Calculated properties

Compound, Space group, Theory, Result, experiment
Cs₂(SH)(SeH), Pm, "derived from HSE06, and from the study of self-trapping (r2SCAN+rVV10, with the carrier's self-interaction removed), with any spin-orbit correction", "computed bandgap with any SOC correction, minus the depth of the hole polaron level 1.53 eV", -
AgCu2TaSe4, P-42m, r²SCAN, elastic shear modulus 7 GPa; Young's modulus 20 GPa, -
cesium iridium oxide (CsIr₃O₆), Cmcm, r²SCAN, average surface energy of the equilibrium crystal shape 0.57 J m⁻²; relative area of the most exposed facet family in the Wulff construction 59 %; flatness of the Wulff construction 3.16; elongation of the equilibrium crystal habit 1.02; ECS sphericity 0.75; formation energy of a 5 nm nanoparticle -0.857 eV/atom, -
orthorhombic Ta₃N₅, -, r2SCAN+rVV10, calculated density 10.00 g/cm3; energy relative to the most stable decomposition products -71 meV atom⁻¹; E_coh per atom 7.44 eV/atom, density = 9.85 g/cm³